Formula	Case	Method	Remark	Removal energy at the easiest site found, with any ligands taken from the surface [eV]
initially clean amorphous Al₂O₃ with 2.7 O atoms per nm² each replaced by 2 Br	removal of one surface atom as AlBr3(g), surface area of 1.11 nm² per cell	rev-vdW-DF2//r2SCAN+rVV10	not checked against measurements; a rebuilt layer, which a real surface needn't reach; an upper bound; one patch of a glass that a learned potential made	3.96
initially bare Ir(100), after adsorbing 3.4 O per nm²	removal of one surface atom as Ir(g), 1.18 nm² cell	r2SCAN+rVV10	not checked against measurements; an upper bound	8.81
Cl-covered Rh(100) at a coverage of 20.9 Cl atoms/nm², starting from the clean surface	removal of one surface atom as RhCl3(g), surface area of 1.15 nm² per cell	rev-vdW-DF2//r2SCAN+rVV10	not checked against measurements; a rebuilt layer, which a real surface needn't reach; an upper bound; r2SCAN+rVV10's magnetism here may be an artefact	4.05
bare GaAs(110) following bromine adsorption, 3.0 × 10¹⁴ cm⁻² Br added	removal of one surface atom as GaBr3(g), surface area of 1.35 nm² per cell	r2SCAN+rVV10	not checked against measurements; a rebuilt layer, which a real surface needn't reach; an upper bound	4.50
initially bare NbN(100), after adsorbing 15.5 H per nm²	removal of one surface atom as NH3(g), 0.78 nm² cell	r2SCAN+rVV10	not checked against measurements; a rebuilt layer, which a real surface needn't reach; an upper bound	1.51
4H-SiC(000-1), with one H on each top C atom, after adsorbing 8.1 H per nm²	removal of one surface atom as CH4(g), 0.98 nm² cell	RPBE//r2SCAN+rVV10	not checked against measurements; a rebuilt layer, which a real surface needn't reach; an upper bound; on the hexagonally stacked one of this polytype's two terraces	0.23
Cu₂O(111) (initially clean) + 0.8 HBr(ads) per nm²	removal of one surface atom as CuBr(g), surface area of 1.24 nm² per cell	RPBE//r2SCAN+rVV10	not checked against measurements; a rebuilt layer, which a real surface needn't reach; an upper bound; its electronic state is in doubt	2.13
bare ZrN(100) following fluorine adsorption, 1.2 × 10¹⁴ cm⁻² F added	removal of one surface atom as ZrF(g), surface area of 0.84 nm² per cell	RPBE//r2SCAN+rVV10	not checked against measurements; an upper bound	7.51
O-covered Ag(111) at a coverage of 13.9 O atoms/nm², starting from the clean surface	removal of one surface atom as AgO(g), surface area of 0.86 nm² per cell	r2SCAN+rVV10	not checked against measurements; a rebuilt layer, which a real surface needn't reach; an upper bound	4.96
Ge(111), with one H on each top Ge atom, after adsorbing 1.6 HF per nm²	removal of one surface atom as GeF2(g), 1.25 nm² cell	r2SCAN+rVV10	not checked against measurements; a rebuilt layer, which a real surface needn't reach; an upper bound	2.84
I-covered Ru(101̄0) at a coverage of 8.7 I atoms/nm², starting from the clean surface	removal of one surface atom as RuI(g), surface area of 0.92 nm² per cell	r2SCAN+rVV10	not checked against measurements; an upper bound; its electronic state is in doubt; r2SCAN+rVV10's magnetism here may be an artefact	6.88
β-Si₃N₄(0001) surface bearing 6.0 OH and 6.0 NH per nm², with 4.0 HF per nm² adsorbed	removal of one surface atom as NH3(g), surface area of 1.50 nm² per cell	HSE06//r2SCAN+rVV10	not checked against measurements; a rebuilt layer, which a real surface needn't reach; an upper bound; the starting surface has a lower form	0.33
initially bare amorphous InGaZnO4, after replacing 7.7 O per nm² by 2 Cl each	removal of one surface atom as ZnCl2(g), 1.16 nm² cell	RPBE//r2SCAN+rVV10	not checked against measurements; a rebuilt layer, which a real surface needn't reach; an upper bound; one patch of a glass that a learned potential made	0.97
otherwise bare NiSi(010) slab (Pnma, with b the smallest lattice parameter) carrying 14.2 O adatoms per nm²	removal of one surface atom as Ni(g), surface area of 1.13 nm² per cell	r2SCAN+rVV10	not checked against measurements; a rebuilt layer, which a real surface needn't reach; an upper bound; the starting surface has a lower form	5.71
3/4-ML F-covered AlN(0001) (ML = one F per top Al) after uptake of 1.0 HF per nm²	removal of one surface atom as AlF3(g), surface area of 1.00 nm² per cell	rev-vdW-DF2//r2SCAN+rVV10	not checked against measurements; a rebuilt layer, which a real surface needn't reach; an upper bound; the polar slab has an unscreened field	5.73
initially bare diamond(100), with symmetric dimers (2×1), after adsorbing 7.9 HF per nm²	removal of one surface atom as CF2(g), 1.01 nm² cell	HSE06//r2SCAN+rVV10	not checked against measurements; an upper bound; r2SCAN+rVV10's magnetism here may be an artefact	8.54
rearranged form of amorphous SiO2 with free OH, after adsorbing 0.7 HF per nm²	removal of one surface atom as H2O(g), 1.45 nm² cell	r2SCAN+rVV10	not checked against measurements; a rebuilt layer, which a real surface needn't reach; an upper bound; one patch of a glass that a learned potential made	4.98
Si₀.₅Ge₀.₅(100)-p(2×2) buckled dimers + 4.9 HF/nm² (adsorbed on the bare surface)	removal of one surface atom as SiF4(g), surface area of 1.23 nm² per cell	RPBE//r2SCAN+rVV10	not checked against measurements; a rebuilt layer, which a real surface needn't reach; an upper bound; one random arrangement of the alloy	1.19
restructured form of adsorbate-free C54-TiSi₂(001) after adsorbing 11.5 F per nm²	removal of one surface atom as TiF4(g), surface area of 1.57 nm² per cell	r2SCAN+rVV10	not checked against measurements; a rebuilt layer, which a real surface needn't reach; an upper bound	3.96
GaN(101̄0) with one NH₂ on each top Ga and one H on each top N, after adsorption of 2.0 HCl per nm²	removal of one surface atom as NH3(g), surface area of 0.99 nm² per cell	r2SCAN+rVV10	not checked against measurements; an upper bound	1.09
I-covered Si(100) at 10.2 I atoms/nm², starting from the clean p(2×2) buckled-dimer surface	removal of one surface atom as SiI4(g), surface area of 1.18 nm² per cell	r2SCAN+rVV10	not checked against measurements; a rebuilt layer, which a real surface needn't reach; an upper bound	1.37
bare In₀.₅Ga₀.₅As(110) following chlorine adsorption, 8.2 × 10¹⁴ cm⁻² Cl added	removal of one surface atom as GaCl3(g), surface area of 1.46 nm² per cell	RPBE//r2SCAN+rVV10	not checked against measurements; a rebuilt layer, which a real surface needn't reach; an upper bound; the alloy is an ordered stand-in	0.29
Cl-covered Co(0001) at a coverage of 6.3 Cl atoms/nm², starting from the clean surface	removal of one surface atom as CoCl2(g), surface area of 0.63 nm² per cell	RPBE//r2SCAN+rVV10	not checked against measurements; an upper bound	3.90
Cl-covered Au(111) at a coverage of 1.1 Cl atoms/nm², starting from the clean surface	removal of one surface atom as Au(g), surface area of 0.87 nm² per cell	rev-vdW-DF2//r2SCAN+rVV10	not checked against measurements; an upper bound	3.75